Calculated properties

At the PBEsol+DMFT level, the (001) surface of FePd3Cu (Cmcm, no. 63) (5.8 Å film) shows a largest lasting moment of a d shell in the paramagnet of 3.009 μB and a largest instantaneous moment of a d shell of 3.092 μB.

At the PBEsol+DMFT level, Co5Pd2Ni (R3m, no. 160) shows a largest lasting moment of a d shell in the paramagnet of 1.174 μB and a largest instantaneous moment of a d shell of 1.754 μB.